Calculated properties

formula; space group; system; method; calculated band gap [eV]
Ba₃InO₄F; I4/mcm; -; r2SCANh; 4.62
Li₂BeSiTe₄; P1; +3% biaxial strain in the (001) plane; sX-LDA; 0.90